DFT results

tetragonal ZnMgCl4 in P-4m2 (-1% axial strain in the [110] direction) was studied in r2SCAN+D3(BJ), where its mean electron effective mass equals 0.45 m_e.
LiBiTi2O6 in Pmm2 (-1.2% uniaxial strain along [100]) was studied in PBE (remark: doubtful), where its mean electron effective mass equals 1.44 m_e.
Within r2SCAN, KSbO3 in R-3 is found to have a mean electron effective mass of 0.45 m_e.
Within r2SCAN, rhombohedral AlTlPAs in R3m (remark: doubtful: the gap is so narrow that the bands may be inverted) is found to have a mean electron effective mass of 0.03 m_e.
Mg3Zn5O8 in Cm (-1.5% uniaxial strain along [100]) was studied in mBJ, where its mean electron effective mass equals 0.39 m_e.
Within revPBE+D3(BJ), orthorhombic AlIn2N3 in Cmc2_1 ((100)-plane biaxial strain: -0.8%) is found to have a mean electron effective mass of 0.14 m_e.
Within LDA, tetragonal SnCdO2 in P4/nmm (under 2 GPa) is found to have a mean electron effective mass of 0.62 m_e.
Sc2LuAlO6 in P-6m2 (+1.5% uniaxial strain along [0001]) was studied in PBEsol, where its mean electron effective mass equals 0.58 m_e.